Relaxed structures from a DFT study of a Ga dangling bond (backed by three As) near the interface of Al2O3 on In0.5Ga0.5As(110)

They can include metastable forms and reference structures, such as a clean host or a free molecule. Learned potentials proposed many of the starting structures, and made any amorphous part.

A reaction's end (Al60As54Ga30H6In24O91), relaxed in r2SCAN:
265
Lattice="11.849 0 0 0 12.4576 0 0.4713 -0.3127 30.4117" pbc="T T T"
As 1.642 4.12 0.129
As 1.614 8.224 0.164
As 7.35 8.264 0.159
As 1.629 12.431 0.294
As 7.816 4.159 0.44
Ga 3.08 6.184 0.47
Ga 9.063 1.915 0.646
Ga 8.892 6.467 0.659
Ga 8.92 10.038 0.715
Ga 2.753 2.09 0.845
Ga 2.736 10.287 0.775
As 7.718 12.29 0.786
H 8.521 12.302 2.07
In 0.21 4.117 2.339
In 0.263 8.211 2.414
In 6.043 8.197 2.443
In 6.099 4.154 2.485
In 0.154 12.342 2.475
As 10.476 2.018 2.627
As 4.442 2.103 2.607
As 4.417 6.152 2.564
As 10.429 6.191 2.55
As 4.39 10.242 2.583
As 10.429 10.229 2.629
In 5.827 12.383 2.675
Ga 8.983 1.989 4.639
As 1.675 4.09 4.56
As 7.644 4.075 4.605
Ga 3.107 6.126 4.641
Ga 9.016 6.155 4.617
As 1.725 8.191 4.595
As 7.612 8.209 4.566
Ga 8.972 10.283 4.641
As 1.71 12.367 4.605
As 7.584 12.371 4.65
Ga 3.043 2.024 4.674
Ga 3.053 10.278 4.668
In 11.934 8.202 6.638
As 4.414 1.986 6.737
As 10.342 1.97 6.709
In 6.039 4.048 6.693
In 11.937 4.052 6.65
As 4.434 6.114 6.712
As 10.342 6.126 6.7
In 6.032 8.19 6.67
As 4.439 10.275 6.704
As 10.342 10.286 6.69
In 11.946 12.36 6.674
In 6.017 12.369 6.752
As 1.672 8.19 8.722
Ga 3.04 10.264 8.743
Ga 3.022 1.973 8.797
Ga 8.988 1.964 8.797
As 1.656 4.043 8.761
As 7.62 4.031 8.786
Ga 3.036 6.112 8.75
Ga 8.982 6.111 8.779
As 7.625 8.189 8.757
Ga 8.979 10.274 8.757
As 1.674 12.342 8.767
As 7.618 12.352 8.816
As 4.422 6.092 10.79
In 6.017 8.163 10.832
In 11.927 8.182 10.804
As 4.437 10.247 10.773
As 10.32 10.261 10.822
In 5.984 -0.102 10.873
As 4.378 1.953 10.875
As 10.325 1.951 10.89
In 5.999 4.004 10.854
In 11.937 4.018 10.876
As 10.329 6.093 10.863
In 11.935 12.336 10.861
Ga 3.082 6.093 12.849
As 1.714 8.169 12.845
Ga 3.115 10.239 12.837
Ga 8.867 10.28 12.829
As 1.724 4.021 12.939
Ga 8.9 6.057 12.902
As 7.566 8.152 12.943
As 1.727 12.295 12.919
As 7.526 -0.104 12.98
Ga 3.073 1.934 12.997
Ga 8.935 1.938 12.965
As 7.531 3.998 12.98
In 11.772 8.144 14.754
As 10.237 10.221 14.821
As 10.298 6.015 14.931
As 4.472 10.281 14.903
In 11.848 12.263 14.884
As 10.424 1.949 14.967
In 11.993 4.012 15.025
As 4.333 6.095 14.972
As 4.423 1.928 15.134
In 5.969 4.024 15.125
In 5.976 8.137 15.054
In 6.192 -0.082 15.281
Ga 2.625 9.953 16.511
Ga 2.537 6.328 16.67
Ga 8.949 10.226 16.921
Ga 2.791 1.964 17.008
As 7.893 3.792 16.98
Ga 8.969 5.995 17.02
As 1.032 8.192 17.034
As 1.632 12.245 16.956
As 7.555 8.057 17.199
Ga 9.579 1.743 17.305
As 1.454 4.152 17.299
As 7.82 -0.069 17.401
H 4.483 11.829 17.776
H 4.562 9.734 17.939
O 3.682 9.349 18.024
H 5.212 11.854 17.953
H 7.122 3.882 18.279
O 3.502 6.601 18.278
O 10.373 9.993 18.284
O 10.765 2.803 18.457
O 9.967 5.533 18.838
O 3.396 1.477 18.9
O 10.489 0.473 19.033
O 4.994 4.098 19.135
Al 11.323 4.417 19.072
Al 11.042 11.344 19.2
Al 2.137 0.137 19.318
Al 3.893 8.01 19.322
Al 3.839 5.361 19.432
Al 7.103 8.473 19.695
O 5.339 9.086 19.727
Al 9.793 9.12 19.736
O 8.117 9.9 19.714
O 0.848 11.183 19.755
O 8.815 7.676 19.863
Al 11.176 1.817 19.963
Al 4.027 2.727 19.98
O 6.332 11.599 20.136
O 2.809 4.139 20.236
O 1.124 1.369 20.273
Al 9.024 6.041 20.252
O 2.318 8.374 20.303
O 3.277 11.276 20.253
O 5.954 2.334 20.446
Al 6.256 4.056 20.39
O 0.716 5.722 20.421
O 4.614 6.645 20.394
O 7.378 5.404 20.523
Al 1.953 10.102 20.543
Al 4.939 10.638 20.475
O 10.966 3.611 20.73
O 11.321 8.559 20.681
Al 6.358 0.717 20.81
O 10.131 10.773 20.773
Al 8.153 11.231 20.791
Al 0.837 7.417 20.885
O 8.094 0.569 21.127
Al 1.679 4.647 21.494
O 6.824 7.954 21.478
Al 5.929 6.395 21.578
O 10.705 1.207 21.699
O 3.567 2.164 21.665
Al 1.876 1.806 21.8
O 5.426 4.58 21.885
O 9.863 5.953 21.868
Al 11.226 9.972 21.984
O 5.268 0.43 22.113
Al 10.258 4.228 22.239
O 1.235 9.985 22.162
O 5.03 10.208 22.219
Al 9.056 1.444 22.254
O 7.799 10.523 22.428
O 1.166 3.225 22.524
O 8.789 3.178 22.617
Al 6.523 9.263 22.61
O 2.639 5.475 22.722
O 0.602 7.116 22.715
O 1.448 0.519 22.968
Al 4.833 2.007 22.993
Al 10.66 7.179 23
Al 11.503 0.439 23.072
O 5.177 6.659 23.147
O 10.447 8.907 23.189
Al 4.338 5.075 23.336
O 11.069 11.262 23.316
Al 4.794 11.646 23.316
O 8.972 0.472 23.733
O 11.171 4.413 23.726
Al 1.986 9.698 23.735
O 6.489 2.025 23.879
Al 1.983 6.659 23.92
O 2.915 8.222 23.868
O 4.299 3.453 24.039
Al 7.993 11.421 23.977
Al 7.646 3.356 24.11
O 4.119 0.785 24.184
O 6.179 8.751 24.237
O 3.203 10.956 24.165
O 6.301 11.75 24.247
Al 0.504 3.02 24.31
O 11.215 1.586 24.375
Al 4.553 7.684 24.428
Al 2.376 0.568 24.502
O 10.151 6.734 24.627
Al 10.737 10.057 24.613
O 6.95 4.797 24.654
O 3.631 6.051 24.92
O 0.717 9.704 24.93
O 2.089 2.252 24.964
O 8.883 10.298 24.981
Al 9.55 1.319 25.244
Al 6.095 0.776 25.262
Al 11.263 5.359 25.27
O 8.86 2.962 25.357
O 0.933 6.423 25.399
Al 3.72 2.808 25.574
O 12.119 3.863 25.871
O 7.771 0.533 25.98
Al 6.575 8.524 25.953
Al 3.321 11.04 26.013
O 2.065 -0.173 26.069
O 7.55 7.029 26.103
Al 9.302 7.051 26.164
O 4.841 8.19 26.163
O 5.064 1.838 26.344
Al 6.875 5.334 26.296
O 4.929 11.421 26.345
O 10.791 10.335 26.389
O 3.019 4.004 26.742
Al 3.806 5.629 26.651
O 10.227 5.667 26.77
Al 0.667 9.962 26.789
Al 9.004 10.118 26.807
O 10.128 1.458 26.894
O 2.527 9.719 26.86
O 7.161 9.835 26.971
O 5.397 5.444 27.09
Al 1.207 6.84 27.149
Al 9.016 3.077 27.168
Al 1.351 3.689 27.27
O 9.473 8.387 27.298
O 2.922 6.976 27.449
O 7.759 4.331 27.488
O 12.164 8.291 27.594
Al 3.755 8.582 27.552
Al 7.942 0.366 27.746
Al 5.766 10.741 27.729
Al 1.777 0.342 27.846
O 0.968 1.997 27.836
O 0.769 5.295 27.959
O 0.512 11.477 27.975
O 9.1 11.497 27.988
Al 4.988 1.236 28.09
O 6.302 -0.1 28.303
O 3.418 0.589 28.254
Al 11.113 1.884 28.269
O 8.067 2.017 28.287
O 10.426 3.532 28.341
Al 10.884 5.231 28.362
O 4.754 9.585 28.54
Al 10.685 8.267 28.635
Al 10.743 11.501 28.802
Al 6.969 3.348 28.856
O 5.449 2.598 29.033
O 10.526 6.62 29.366
O 10.712 0.73 29.521
O 10.592 9.829 29.499
H 4.627 5.881 29.74

A reaction's end (Al60As54Ga30H6In24O91), relaxed in HSE06:
265
Lattice="11.849 0 0 0 12.4576 0 0.4713 -0.3127 30.4117" pbc="T T T"
As 1.636 4.105 0.159
As 1.622 8.203 0.201
As 7.359 8.258 0.183
As 1.618 12.401 0.329
As 7.823 4.139 0.437
Ga 3.088 6.161 0.496
Ga 9.081 1.904 0.643
Ga 8.903 6.458 0.664
Ga 8.944 10.031 0.716
As 7.749 12.277 0.825
Ga 2.736 2.064 0.879
Ga 2.721 10.268 0.854
H 8.563 12.289 2.106
In 0.216 4.099 2.367
In 0.273 8.189 2.446
In 6.116 4.129 2.494
In 6.061 8.178 2.468
In 0.161 12.325 2.51
As 10.487 2 2.64
As 4.456 2.082 2.623
As 4.442 6.129 2.583
As 10.439 6.171 2.564
As 4.41 10.22 2.632
As 10.446 10.209 2.643
In 5.84 12.363 2.687
As 7.654 4.05 4.619
As 1.685 4.067 4.582
Ga 9.026 6.133 4.633
As 1.737 8.167 4.624
As 7.62 8.187 4.592
As 1.721 12.346 4.636
Ga 3.059 2.002 4.694
Ga 8.996 1.964 4.655
Ga 3.124 6.101 4.66
Ga 3.067 10.256 4.716
Ga 8.985 10.259 4.652
As 7.592 12.347 4.662
As 10.361 1.943 6.73
In 6.057 4.021 6.709
In 11.95 4.026 6.67
As 4.456 6.087 6.732
As 10.361 6.101 6.718
In 0.102 8.175 6.663
In 6.044 8.166 6.694
As 10.363 10.259 6.703
In 0.113 12.333 6.702
As 4.436 1.96 6.756
As 4.457 10.25 6.757
In 6.033 12.342 6.764
As 1.687 8.16 8.748
Ga 3.038 1.946 8.815
Ga 9.007 1.933 8.822
As 1.666 4.013 8.78
As 7.636 4.001 8.803
Ga 3.052 6.081 8.769
Ga 8.998 6.085 8.798
As 7.635 8.162 8.779
Ga 3.057 10.235 8.805
Ga 8.997 10.243 8.768
As 1.688 12.314 8.796
As 7.632 12.321 8.825
As 4.447 6.058 10.806
In 11.95 8.149 10.828
As 10.348 10.227 10.832
As 4.399 1.921 10.891
As 10.35 1.916 10.921
In 6.018 3.97 10.865
In 11.951 3.988 10.892
As 10.351 6.064 10.883
In 6.029 8.136 10.852
As 4.447 10.215 10.858
In 5.995 12.321 10.869
In 11.958 12.301 10.888
Ga 8.893 10.236 12.835
Ga 8.918 6.022 12.921
Ga 3.105 6.052 12.864
As 1.735 8.127 12.871
Ga 3.121 10.203 12.945
Ga 3.088 1.905 13.011
Ga 8.957 1.905 12.999
As 1.732 3.986 12.954
As 7.547 3.961 12.991
As 7.578 8.117 12.957
As 1.74 12.265 12.954
As 7.551 12.314 12.958
In 11.798 8.101 14.769
As 10.276 10.182 14.819
As 10.318 5.977 14.946
In 11.87 12.229 14.918
As 10.448 1.915 15.018
In 12.015 3.984 15.046
As 4.372 6.052 14.98
As 4.436 1.893 15.142
In 5.996 3.975 15.133
In 6.01 8.093 15.076
As 4.474 10.21 15.056
In 6.195 -0.115 15.215
Ga 2.569 6.293 16.664
Ga 2.639 9.876 16.744
Ga 8.967 10.173 16.899
Ga 2.817 1.927 17.036
As 7.903 3.754 17.002
Ga 8.993 5.959 17.039
As 1.645 12.197 16.982
As 1.019 8.106 17.061
As 7.592 8.018 17.193
As 7.843 -0.112 17.293
As 1.478 4.128 17.317
Ga 9.615 1.725 17.362
H 4.685 10.968 17.535
H 5.876 11.817 18.113
H 3.396 9.46 18.211
H 7.097 3.863 18.278
O 3.536 6.662 18.27
O 10.36 10.003 18.29
O 4.955 11.491 18.301
O 10.787 2.833 18.486
O 3.373 1.505 18.913
O 9.953 5.539 18.856
O 10.477 0.508 19.004
O 4.972 4.127 19.131
Al 11.328 4.449 19.117
Al 11.009 11.364 19.199
Al 2.124 0.147 19.337
Al 3.81 5.381 19.416
Al 3.856 8.002 19.399
Al 7.07 8.491 19.643
O 5.274 9.077 19.557
Al 9.76 9.139 19.739
O 8.091 9.916 19.705
O 0.795 11.192 19.779
O 8.788 7.694 19.863
Al 11.175 1.839 19.978
Al 4.016 2.752 19.986
Al 4.926 10.743 20.128
O 2.782 4.165 20.222
O 6.418 11.644 20.225
O 1.111 1.383 20.281
Al 8.996 6.063 20.257
O 2.275 8.39 20.312
O 3.205 11.324 20.262
O 5.962 2.358 20.403
Al 6.234 4.08 20.384
O 0.685 5.729 20.404
O 4.54 6.646 20.436
O 7.345 5.434 20.521
Al 1.926 10.129 20.558
O 11.282 8.57 20.688
O 10.943 3.63 20.756
O 10.101 10.791 20.767
Al 8.145 11.246 20.807
Al 6.399 0.771 20.854
Al 0.794 7.429 20.88
O 8.132 0.611 21.138
O 6.738 7.996 21.409
Al 1.658 4.665 21.488
Al 5.903 6.412 21.566
O 10.713 1.222 21.701
O 3.551 2.218 21.673
Al 1.867 1.835 21.799
O 5.403 4.589 21.874
O 9.832 5.973 21.871
Al 11.207 9.992 21.978
O 4.995 10.272 22.024
O 5.246 0.51 22.09
O 1.208 9.992 22.165
Al 9.074 1.466 22.277
Al 10.226 4.252 22.254
O 7.8 10.525 22.428
O 1.148 3.249 22.521
Al 6.443 9.338 22.515
O 8.776 3.189 22.642
O 2.618 5.491 22.71
O 0.576 7.111 22.698
O 1.444 0.551 22.971
Al 4.819 2.036 23.01
Al 10.641 7.201 22.993
Al 11.505 0.456 23.074
O 5.179 6.652 23.147
O 10.447 8.928 23.192
Al 4.772 11.646 23.184
Al 4.314 5.089 23.318
O 11.064 11.283 23.306
O 8.966 0.476 23.739
O 11.154 4.435 23.726
Al 1.976 9.716 23.725
O 2.888 8.231 23.833
O 6.454 2.02 23.9
Al 1.965 6.671 23.908
O 4.285 3.481 24.045
Al 7.961 11.433 23.976
Al 7.612 3.336 24.131
O 3.224 10.946 24.126
O 4.105 0.788 24.169
O 6.12 8.798 24.154
O 6.253 11.73 24.171
Al 0.482 3.045 24.3
O 11.2 1.606 24.37
Al 4.529 7.708 24.381
Al 2.37 0.62 24.494
O 10.14 6.755 24.616
Al 10.73 10.083 24.605
O 6.955 4.796 24.661
O 3.601 6.077 24.897
O 0.71 9.739 24.922
O 2.076 2.292 24.964
O 8.882 10.318 24.969
Al 9.53 1.321 25.238
Al 5.98 0.694 25.268
Al 11.249 5.386 25.261
O 8.835 2.951 25.366
O 0.917 6.446 25.39
Al 3.708 2.847 25.579
O 12.102 3.888 25.859
Al 6.561 8.558 25.865
O 2.079 -0.148 26.042
O 7.707 0.491 25.953
Al 3.343 11.074 25.958
O 7.534 7.062 26.053
Al 9.282 7.074 26.143
O 4.832 8.219 26.104
O 5.009 1.845 26.345
Al 6.863 5.358 26.286
O 4.944 11.527 26.308
O 10.785 10.353 26.384
Al 3.792 5.666 26.625
O 3.002 4.042 26.737
O 10.207 5.691 26.753
O 2.539 9.762 26.815
Al 0.669 9.99 26.77
Al 8.993 10.133 26.786
O 10.099 1.442 26.886
O 7.143 9.856 26.907
O 5.381 5.486 27.063
Al 1.196 6.86 27.138
Al 8.989 3.088 27.162
Al 1.334 3.711 27.25
O 9.46 8.404 27.28
O 2.912 7.014 27.424
O 7.735 4.346 27.488
Al 3.755 8.611 27.492
O 12.167 8.318 27.584
Al 7.92 0.373 27.713
Al 5.769 10.772 27.681
Al 1.773 0.363 27.81
O 0.953 2.015 27.814
O 0.756 5.313 27.947
O 0.512 11.505 27.954
O 9.078 11.502 27.976
Al 4.963 1.244 28.086
Al 11.097 1.892 28.243
O 6.289 -0.09 28.302
O 3.394 0.593 28.28
O 8.047 2.02 28.263
O 10.412 3.543 28.308
Al 10.868 5.246 28.336
O 4.754 9.616 28.464
Al 10.677 8.283 28.611
Al 10.73 11.512 28.77
Al 6.958 3.346 28.851
O 5.44 2.602 29.023
O 10.518 6.635 29.343
O 10.703 0.74 29.499
O 10.584 9.842 29.479
H 4.631 5.857 29.755

A reaction's end (Al60As54Ga30H6In24O91), relaxed in HSE06:
265
Lattice="11.849 0 0 0 12.4576 0 0.4713 -0.3127 30.4117" pbc="T T T"
As 1.682 4.145 0.142
As 1.655 8.237 0.193
As 7.37 8.263 0.194
As 1.657 12.451 0.308
As 7.821 4.132 0.425
Ga 3.13 6.204 0.49
Ga 9.085 1.899 0.645
Ga 8.906 6.451 0.663
Ga 8.962 10.02 0.732
Ga 2.755 10.31 0.82
As 7.764 12.274 0.832
Ga 2.797 2.112 0.857
H 8.591 12.288 2.105
In 0.259 4.14 2.349
In 0.307 8.225 2.439
In 6.15 4.175 2.506
As 10.471 6.205 2.55
In 6.088 8.225 2.481
In 0.205 12.373 2.493
As 10.523 2.043 2.616
As 4.495 2.129 2.622
As 4.476 6.175 2.586
As 4.441 10.271 2.606
As 10.49 10.252 2.634
In 5.875 12.41 2.7
As 1.766 -0.042 4.62
Ga 9.047 2.034 4.641
As 1.729 4.133 4.57
As 7.705 4.121 4.618
Ga 9.08 6.201 4.631
As 1.776 8.232 4.62
As 7.677 8.257 4.583
As 7.645 -0.041 4.66
Ga 3.105 2.071 4.691
Ga 3.164 6.168 4.661
Ga 3.107 10.323 4.688
Ga 9.041 10.33 4.651
In 0.173 -0.028 6.693
As 10.418 2.036 6.712
As 4.499 2.051 6.748
In 0.162 4.115 6.666
In 6.115 4.115 6.711
As 4.513 6.18 6.728
As 10.421 6.19 6.716
In 0.161 8.264 6.676
In 6.105 8.255 6.68
As 4.517 10.339 6.713
As 10.425 10.351 6.7
In 6.094 -0.026 6.764
As 1.768 -0.026 8.773
As 7.701 -0.024 8.821
Ga 9.07 2.05 8.802
Ga 3.126 2.06 8.819
As 1.75 4.124 8.764
As 7.699 4.117 8.804
Ga 3.123 6.196 8.772
Ga 9.069 6.195 8.802
As 1.755 8.273 8.76
As 7.705 8.27 8.759
Ga 3.128 10.347 8.756
Ga 9.064 10.355 8.765
As 4.507 6.187 10.823
In 6.099 8.255 10.823
As 4.533 10.349 10.783
As 10.434 10.36 10.819
In 0.183 -0.016 10.855
In 6.083 -0.004 10.88
As 4.491 2.06 10.906
As 10.435 2.062 10.882
In 0.197 4.119 10.873
In 6.111 4.122 10.892
As 10.449 6.194 10.88
In 0.187 8.283 10.861
Ga 3.204 10.362 12.846
Ga 8.997 10.378 12.826
As 1.8 -0.05 12.925
As 7.678 0.025 12.945
Ga 3.164 6.196 12.89
As 1.814 8.289 12.915
As 7.697 8.259 12.895
Ga 3.163 2.04 13.02
Ga 9.048 2.078 12.953
As 1.804 4.119 12.951
As 7.67 4.155 13.008
Ga 9.088 6.209 12.962
As 4.712 10.451 14.804
In 11.883 -0.082 14.852
As 10.32 10.31 14.86
As 10.476 2.069 14.995
In 12.069 4.115 15.026
As 4.436 6.206 14.998
As 10.521 6.227 15.022
In 6.109 8.227 14.972
In 12.049 8.394 14.983
In 6.052 4.124 15.109
In 6.329 0.086 15.199
As 4.494 2.043 15.162
Ga 2.643 6.482 16.724
Ga 3.157 10.534 16.66
As 1.628 -0.012 16.919
Ga 8.94 10.261 16.909
Ga 2.829 2.094 17.049
As 7.938 3.857 16.983
Ga 9.064 6.037 17.013
H 4.347 8.4 17.028
As 7.62 8.072 17.153
As 1.572 8.654 17.16
Ga 9.611 1.781 17.332
As 1.487 4.301 17.308
As 7.817 -0.018 17.378
H 5.011 8.472 17.366
H 5.278 11.343 17.698
O 4.47 11.011 18.11
H 7.132 4.055 18.251
O 10.302 9.98 18.3
O 3.473 6.587 18.436
O 10.832 2.823 18.476
O 3.362 1.465 18.914
O 9.965 5.538 18.878
O 10.452 0.49 19.021
Al 11.333 4.442 19.133
O 4.939 4.051 19.175
Al 10.926 11.337 19.233
Al 2.073 0.128 19.309
Al 3.742 5.245 19.484
Al 7.002 8.405 19.641
O 5.138 8.936 19.598
Al 3.814 7.798 19.668
Al 9.691 9.087 19.728
O 8.002 9.844 19.685
O 0.732 11.167 19.734
O 8.722 7.635 19.876
Al 4.789 10.669 19.942
Al 11.153 1.813 19.981
Al 3.998 2.659 20.028
O 6.273 11.572 20.079
O 1.08 1.345 20.293
O 2.72 4.042 20.271
Al 8.969 6.006 20.267
O 3.11 11.278 20.254
O 5.919 2.28 20.399
Al 6.209 3.994 20.42
O 0.667 5.679 20.426
O 2.242 8.343 20.394
O 7.321 5.355 20.554
O 4.481 6.452 20.593
Al 1.829 10.096 20.551
O 11.233 8.513 20.675
Al 6.301 0.668 20.787
O 10.914 3.59 20.763
O 10.019 10.72 20.767
Al 8.024 11.17 20.771
Al 0.739 7.375 20.924
O 8.031 0.505 21.115
O 6.666 7.909 21.409
Al 1.603 4.588 21.524
Al 5.92 6.289 21.647
O 10.644 1.168 21.695
O 3.518 2.13 21.706
Al 1.829 1.768 21.82
O 5.421 4.462 21.947
O 9.788 5.907 21.887
Al 11.127 9.929 21.981
O 4.913 10.2 22.007
O 5.225 0.436 22.091
Al 8.988 1.377 22.247
O 1.126 9.946 22.162
Al 10.171 4.175 22.265
O 7.706 10.452 22.393
O 1.098 3.174 22.55
Al 6.343 9.269 22.496
O 8.714 3.108 22.623
O 2.575 5.419 22.731
O 0.522 7.048 22.723
O 1.381 0.481 22.977
Al 4.793 1.959 23.028
Al 10.585 7.132 23.014
Al 11.437 0.399 23.07
O 5.168 6.551 23.209
O 10.384 8.859 23.192
Al 4.725 11.568 23.162
O 10.991 11.223 23.3
Al 4.272 5.005 23.352
O 8.895 0.402 23.719
O 11.094 4.362 23.74
Al 1.922 9.653 23.714
O 2.841 8.165 23.825
O 6.41 1.946 23.919
Al 1.921 6.602 23.93
Al 7.902 11.349 23.944
Al 7.562 3.266 24.127
O 4.236 3.402 24.072
O 6.057 8.736 24.149
O 3.164 10.884 24.124
O 4.061 0.713 24.172
O 6.202 11.651 24.171
Al 0.425 2.963 24.322
O 11.135 1.532 24.378
Al 4.478 7.64 24.396
Al 2.323 0.539 24.494
O 10.088 6.689 24.631
Al 10.678 10.023 24.603
O 6.93 4.736 24.659
O 3.536 6.016 24.914
O 0.657 9.674 24.914
O 2.024 2.21 24.978
O 8.828 10.252 24.956
Al 9.451 1.239 25.236
Al 5.932 0.612 25.275
Al 11.197 5.317 25.274
O 8.786 2.882 25.361
O 0.863 6.382 25.401
Al 3.655 2.763 25.598
O 12.055 3.822 25.872
Al 6.512 8.502 25.86
O 2.031 -0.222 26.048
O 7.669 0.43 25.958
Al 3.301 11.007 25.956
O 7.484 7.005 26.056
O 4.785 8.158 26.115
Al 9.231 7.015 26.155
Al 6.82 5.296 26.283
O 4.902 11.464 26.306
O 4.977 1.78 26.351
O 10.737 10.304 26.378
Al 3.742 5.597 26.639
O 2.957 3.972 26.748
O 10.153 5.63 26.763
O 2.494 9.694 26.811
Al 0.626 9.936 26.765
Al 8.944 10.079 26.78
O 10.044 1.375 26.882
O 7.097 9.798 26.903
O 5.335 5.416 27.057
Al 1.149 6.803 27.146
Al 8.944 3.026 27.156
Al 1.29 3.653 27.264
O 9.415 8.352 27.28
O 2.866 6.948 27.436
O 7.692 4.286 27.487
Al 3.707 8.551 27.506
O 12.123 8.265 27.582
Al 7.885 0.317 27.719
Al 5.727 10.715 27.681
Al 1.736 0.303 27.821
O 0.914 1.958 27.823
O 0.706 5.256 27.953
O 0.474 11.444 27.958
O 9.036 11.441 27.979
Al 4.935 1.19 28.09
Al 11.054 1.83 28.227
O 6.253 -0.148 28.303
O 3.365 0.544 28.256
O 8.006 1.965 28.272
O 10.372 3.481 28.302
Al 10.82 5.187 28.343
O 4.708 9.566 28.469
Al 10.634 8.238 28.609
Al 10.692 11.462 28.765
Al 6.925 3.295 28.86
O 5.409 2.541 29.045
O 10.491 6.589 29.342
O 10.677 0.688 29.492
O 10.566 9.797 29.478
H 4.684 5.902 29.758
